When SnSiO4 (space group Pc) is calculated with PW91, the calculated widest band gap in the vicinity of the Fermi level is 3.303 eV and the calculated energy gap between occupied and unoccupied states is 3.303 eV. When Ge4 Pb3 Si4 Sn1 (space group P1) is calculated with vdW-DF-C09, the ΔHf is 0.22 eV/atom.